Ga2InP3 (No. 12) / DFT-HSE06 / theoretical smallest direct gap: 1.482 eV